Task: estimate the PBE0-D3(BJ)//ωB97X-D3(BJ) result for the reaction Sn(OAc)(g) + e⁻ → Sn⁻(g) + OAc(g) (remark: not checked against measurements).
Answer: thermochemical threshold at 0 K 2.65 eV

Q: What does r2SCAN-D4//ωB97X-D3(BJ) give for the gas-phase dissociative electron attachment e⁻ + RuF3(OH) → RuF2(OH) + F⁻ (remark: not checked against measurements; a ground state's spin is unsure)?
A: The thermochemical threshold at 0 K is 0.65 eV.

Q: What does ωB97M-V//ωB97X-D3(BJ) give for the gas-phase dissociative ionization e⁻ + Mo(NtBu)H2 → Mo(NtBu)H⁺ + H + 2 e⁻ (remark: not checked against measurements)?
A: The thermochemical threshold at 0 K is 9.35 eV.

Task: estimate the r2SCAN-D4//ωB97X-D3(BJ) result for the gas-phase dissociative electron attachment e⁻ + SeHPh → SePh + H⁻ (remark: not checked against measurements).
Answer: thermochemical threshold at 0 K 2.31 eV

Task: estimate the B2GP-PLYP-D3(BJ)//ωB97X-D3(BJ) result for the gas-phase dissociative electron attachment e⁻ + Si(NEt2)(OMe)2 → Si(OMe)2 + NEt2⁻ (remark: not checked against measurements).
Answer: thermochemical threshold at 0 K 1.27 eV

Task: estimate the CCSD(T)//ωB97X-D3(BJ) result for the gas-phase dissociative ionization e⁻ + CrO2HEt → CrO2H⁺ (rearranged) + C2H5 + 2 e⁻ (remark: not checked against measurements; some of this molecule's thresholds have a large triples correction; spin-contaminated).
Answer: thermochemical threshold at 0 K 10.30 eV

Task: estimate the PBE0-D3(BJ)//ωB97X-D3(BJ) result for the ZrCl<sub>2</sub>⁻ + H dissociation channel of electron attachment to an isolated ZrHCl<sub>2</sub> molecule (remark: not checked against measurements).
Answer: thermochemical threshold at 0 K 1.69 eV

Task: estimate the ωB97M-V//ωB97X-D3(BJ) result for dissociative electron ionisation of an isolated BrCN molecule giving neutral CBr, N⁺ and 2 outgoing electrons (parent molecule: cyanogen bromide).
Answer: thermochemical threshold at 0 K 22.62 eV